Computed values

compound	space group	system	functional	remark	result	measured
Nb4V2C3N3	C2/m	(100) surface, 9.1 Å film	DFT (PBEsol)	-	⟨d$_{NN}$⟩ 2.038 angstrom; z$_{max}$ − z$_{min}$ of the slab's atomic positions 7.612 angstrom; shortest interatomic distance 1.922 angstrom	-
ordered AlP$_{0.25}$As$_{0.5}$Sb$_{0.25}$	P$\bar{4}$2m	neutral As-on-P antisite defect (AsP), supercell size: 64 atoms, reference: pure elements	DFT (PBEsol)	doubtful: it includes the strain energy of another functional's geometry	E$_f$ 0.17 eV	-
AlSb	F-43m	(110) surface, 13.1 Å film	HSE06@PBE	-	calculated band gap 1.27 eV	bulk AlSb (F-43m): band gap = 1.62 eV (300 K)
CuPt-ordered In$_{0.5}$Ga$_{0.5}$Sb	-	Sn atom occupying a Sb lattice site (SnSb) (next to 3 Ga and 1 In), 1 in every 14 substituted	MACE-MPA-0 (machine-learned potential)	-	substitutional energy 0.35 eV	-
Ir3NiPt2Cu3	P31m	-	DFT (PBE)	-	D(E) averaged from about 0.4 eV below to about 0.4 eV above E$_F$ 1.142 states/eV per atom; spin polarization ratio near the Fermi energy -7.39 %; largest atomic spin magnetic moment 0.612 μB; ΔH$_{mix}$ relative to IrNiCu (P3m1) and IrPtCu (P3m1) -14.94 meV/atom	-
rutile CrO$_2$	-	(001) slab, t$_{film}$ = 5.8 Å	DFT (PBEsol)	-	ionization potential (IP) 6.16 eV	-
wurtzite BP	-	(10$\bar{1}$0) slab, t$_{film}$ = 8.3 Å	HSEsol	-	calculated band gap 1.45 eV	bulk BP (phase not stated): band gap = 2.1 eV (approximate value)
In$_3$P$_2$Sb	Imm2	(100) slab, t$_{film}$ = 8.7 Å	DFT (PBE)	-	⟨d$_{NN}$⟩ 2.609 angstrom; z$_{max}$ − z$_{min}$ of the slab's atomic positions 7.565 angstrom; shortest interatomic distance 2.547 angstrom	-